Simulation summary

## FeCoNi, (001) film, ~11 Å thick, indexed on the ordered crystal's axes, outermost Fe replaced by Cu
r²SCAN results
work function φ: 4.35 eV

## Nb₃Ru (#225), Mo on the Nb site (next to 8 Nb), 1 in every 24 substituted
r2SCAN+D3(BJ)-ATM results
remark: doubtful: the k-mesh, or the interpolation on it, may be too coarse
density of states within about 0.4 eV of the Fermi energy: 0.551 states/eV per atom

## TiPt₄ (#74), (100) face, d_slab = 7.9 Å
HSE06 results
remark: doubtful: it includes the strain energy of another functional's geometry
E_surf: 2.21 J/m2

## SrPbScBiO₆ (#146)
PBEsol results
remark: doubtful: the cell and its end members may not have kept one structure
Sr₂ScBiO₆–Pb₂ScBiO₆ mixing energy (R3̄ endmembers as reference): -3.270 meV per atom

## scheelite-type KRuO₄, Cs on the K site, 1 in every 4 substituted
PET-OMat-S (machine-learned potential) results
ΔE_sub: 0.03 eV

## LaY₄P₅ (#71), (001) face, d_slab = 10.0 Å
r2SCAN+SOC results
density of states within about 0.2 eV of the Fermi energy: 0.208 states/eV per atom

## hexagonal BaTiO₃ (#194), Sc on the Ti site (site 1 of 2), 1 in every 6 substituted
r²SCAN results
net spin magnetic moment per cell: 1 μ_B
largest single-site spin moment (m_max): 0.125 μ_B

## MgSc₂In (#47)
HSE06 results
density of states within about 0.4 eV of the Fermi energy: 0.553 states/eV per atom

## Pt₄NiAg (#123), (101) face, d_slab = 8.0 Å
HISS results
total magnetic moment per atom: 0.43 μB/atom

## La₂RhAl₄Ge₂ (#12), neutral Ge-site vacancy, cell size N_atoms = 36
r²SCAN results
density of states within about 0.4 eV of the Fermi energy: 0.423 states/eV per atom

## Nb₅W₂ (#139), (100) face, d_slab = 6.4 Å
optPBE-vdW results
work function φ: 3.99 eV

## Hf2N2Se (Immm), P substituting for Se, 1 in 5
r2SCAN+D3(BJ) results
calculated width of the largest electronic gap close to EF: 1.522 eV
calculated energy of the lowest unoccupied state relative to the highest occupied state: 0.631 eV